Calculated properties

* ordered Ca3Si0.5Ge0.5O (Imm2, orthorhombic): PBEsol+D3(BJ) (remark: doubtful: it includes the strain energy of another functional's geometry) E_form -1.71 eV per atom
* SnGe2Si9 (P31m, trigonal): GFN1-xTB (tight binding) longitudinal wave velocity of the polycrystalline aggregate 6.612 km s⁻¹, aggregate shear-wave velocity VS 3.603 km s⁻¹, ΘD (elastic) 420.9 K
* CuCoO4 (Cmmm, orthorhombic): revPBE calculated energy band gap 0.00 eV
* K6MgO4 (P63mc): r2SCAN lattice parameter a 8.453 angstrom, c-axis lattice parameter 6.581 angstrom [experiment: a = 8.47, c = 6.58 Å (hexagonal, single crystal)]